We ran r2SCAN on intermetallic Ti2Rh [I4/mmm] (+1% (100) biaxial strain) and found that its average volume per atom is 15 Å³/atom.
When the potassium copper oxide KCu3O2 [P-3m1] (lattice parameters set to RbCu3O2 values) is calculated with PBE0-1/3, the calculated Eg^dir is 4.123 eV.
When intermetallic Mo2RuNi [Cmmm] is calculated with HSE06, the average volume per atom is 14 Å³/atom.
We ran r2SCAN on the strontium europium platinum germanide SrEuPt2Ge6 [Amm2] (remark: without LO-TO splitting) and found that its highest phonon wavenumber at q = 0 (without LO–TO splitting) is 246 1/cm.
When the sodium cadmium gallium sulfide NaCd2GaS4 [I-42m] is calculated with WC, the calculated VBM–CBM gap is 1.6 eV.
When In2Al2N3As [Pm] is calculated with r2SCAN, the min. Al–1NN distance is 1.905 Å and the longest Al–neighbour distance in the first coordination sphere is 1.968 Å.
We ran PBEsol on In4S2Te3Se [P1] (+1% (010) biaxial strain) (remark: without LO-TO splitting) and found that its highest phonon wavenumber at q = 0 (without LO–TO splitting) is 324 1/cm.
When the calcium magnesium copper arsenide Ca3Mg2Cu2As4 [P-3m1] is calculated with r2SCAN, the wavenumber of the lowest-lying optical phonon at the Brillouin zone centre (negative if imaginary) is 62.19 1/cm, the direction-averaged lattice contribution to the thermal conductivity at 300 K is 4.269 W/m-K, the lattice thermal conductivity perpendicular to the c axis at 300 K is 5.144 W/m-K, the lattice thermal conductivity κL along c at 300 K is 2.519 W/m-K and the Tr(κL)/3 at 300 K with zero isotopic mass variance is 4.324 W/m-K.